Computed values

r2SCAN+rVV10 run on initially bare 4H-SiC(11-20) after adsorption of 18.6 H per nm², removal of one surface atom as SiH3(g), 1.07 nm^2 surface supercell (remark: not checked against measurements; a rebuilt layer, which a real surface needn't reach; an upper bound) finished: energy required for removal at the least strongly held site found, any ligands being taken from the surface = 3.00 eV